Calculated properties

crystal, symmetry, system, method, remark, γ_surf [J m-2], measured
Ga₅P₂As₂Sb, No. 119, "(100) slab, 6.0 Å slab", PET-OMat-S (machine-learned potential), -, 0.6, -
CdH2, Fm-3m, "(111) surface, 14.6 Å film", PBEsol, doubtful: it includes the strain energy of another functional's geometry, -0.1, -
Mg₃Cu₅ intermetallic, No. 38, "(010) slab, 12.0 Å slab", PBE, doubtful: it includes the strain energy of another functional's geometry, 1.2, -
PdSe (palladium selenide), No. 194, "(112̄0) slab, 7.6 Å slab", BLYP, doubtful: it includes the strain energy of another functional's geometry, 0.2, -
TiNiGa intermetallic, No. 189, "(101̄0) slab, 17.4 Å slab", PBEsol, -, 2.4, -
GaAs (gallium arsenide), -, "(110) slab, 4.0 Å slab", r²SCAN, -, 0.6, "surface energy 0.86 J/m² (zinc-blende, (110) face)"
AlBN₂, No. 26, "(010) slab, 20.1 Å slab", vdW-DF, doubtful: it includes the strain energy of another functional's geometry, 3.0, -
oP10-CrB₄, -, "(010) slab, 5.4 Å slab", PET-OMat-S (machine-learned potential), -, 4.0, -
TiAgAl₂ intermetallic, No. 123, "(110) slab, 8.1 Å slab", r2SCAN+D3(BJ)-ATM, -, 1.7, -
ZnHgSeTe, No. 160, "(112̄0) slab, 6.4 Å slab", PET-OMAD-S (machine-learned potential), -, 0.2, -
CaMgS₂ (calcium magnesium sulfide), No. 166, "(112̄0) slab, 7.7 Å slab", PBEsol, -, 0.9, -
ordered PtSe₀.₅Te₁.₅, No. 8, "(010) slab, 6.0 Å slab", r²SCAN, doubtful: it includes the strain energy of another functional's geometry, 0.8, -
CuO (copper oxide), No. 131, "(101) slab, 10.2 Å slab", PW91, doubtful: it includes the strain energy of another functional's geometry, 0.8, -
orthorhombic PtSi, Pnma, "(001) surface, 14.8 Å film", PBE, doubtful: it includes the strain energy of another functional's geometry, 1.4, -
MoRuP (molybdenum ruthenium phosphide), No. 189, "(101̄0) slab, 5.2 Å slab", r2SCAN+rVV10, doubtful: it includes the strain energy of another functional's geometry, 2.9, -
HfMoN₂ (hafnium molybdenum nitride), No. 187, "(112̄0) slab, 5.4 Å slab", PBEsol, -, 1.2, -
CoSe (cobalt selenide), No. 194, "(112̄0) slab, 8.9 Å slab", PBEsol, -, 0.6, -
ordered PdGe₀.₅Si₀.₅, No. 31, "(100) slab, 6.9 Å slab", PBE, -, 1.1, -
rock-salt HfN, Fm-3m, "(001) surface, 6.8 Å film", revPBE, doubtful: it includes the strain energy of another functional's geometry, 1.3, -
In2AlAs3, Cc, "(010) surface, 12.8 Å film", MACE-MPA-0 (machine-learned potential), -, 0.5, -
TiO, P-62m, "(10-10) surface, 7.3 Å film", MACE-MPA-0 (machine-learned potential), -, 1.2, -
SnCd₂F₆ (tin cadmium fluoride), No. 139, "(100) slab, 5.9 Å slab", PBE, -, 0.3, -
Ga2NP, R3m, "(11-20) surface, 3.6 Å film", PET-OMat-S (machine-learned potential), -, 0.4, -
Na2LaLuS4, C2/m, "(010) surface, 6.1 Å film", PBE, -, 0.8, -